DFT results

With DFT (r2SCAN), we obtain for monoclinic ZnCu₂SiTe₃S (#7) a me* of 0.15 mₑ.
With DFT-LDA, we obtain for Ni7Ge (P-6m2) (+3.6% biaxial strain in the (0001) plane) a theoretical band gap Eg of 0.00 eV.
With DFT (PBEsol), we obtain for rhombohedral VSi₄C₅ (#160) (at the lattice parameters of HfSi₄C₅) a mean density of states in a window of roughly ±0.2 eV centred on EF of 0.187 states/eV per atom, a spin polarization around the Fermi energy of 57.93 % and a max. atomic spin moment ms of 0.789 μB.
Calculations on hexagonal Y₃CoGaS₇ (#173) (magnetic moments reversed on every other (0001) plane) with DFT (r2SCAN) yield a total magnetic moment per atom of 0.08 μB per atom.
Calculations on TiMnRh2 (P4/mmm) with DFT (PBEsol) (remark: not the ground state; without LO-TO splitting) yield a highest-frequency Γ mode without LO–TO splitting of 265 cm^-1.
With DFT (r2SCAN), we obtain for trigonal SrRuTeO₆ (#149) (-2.25% equibiaxial strain in (0001)) a total magnetic moment per atom of 0.22 μB per atom.
With PET-MAD-S 1.6 (machine-learned potential), we obtain for rhombohedral Sc₄AgCu₂Zn (#166) a Voigt–Reuss–Hill shear modulus of 41.03 GPa, a Young's modulus E in the Hill approximation of 105.0 GPa, an elastic stiffness constant C11 of 137.8 GPa, an elastic stiffness constant C12 of 52.17 GPa, an elastic stiffness constant C13 of 48.00 GPa and an elastic stiffness constant C33 of 142.6 GPa.
Calculations on cubic Sr₂UMnO₆ (#225) with PBEsol+U yield a max. atomic spin moment ms of 3.795 μB.